First-principles data

We ran WC on ScGaAl2O6 [R3] (remark: doubtful: it includes the strain energy of another functional's geometry) and found that its ΔE_mix vs. R-3 GaAlO3 and R-3 ScAlO3 is 7.784 meV per atom.